compound & space group & case & functional & remark & result \\
\hline
BeHgGe2As4 & I-42m & - & DFT-PBEsol & - & formation energy -0.03 eV per atom \\
IrPdV & #194 & - & DFT (r2SCAN) & without LO-TO splitting & highest zone-center phonon frequency 262 cm⁻¹ \\
ZrSiC2 & P3m1 & at 10 GPa & DSH & - & calculated smallest direct gap 1.266 eV \\
Pd7Al & Fm-3m & - & DFT-PBEsol & - & resistivity at 300 K 14.5 μΩ cm \\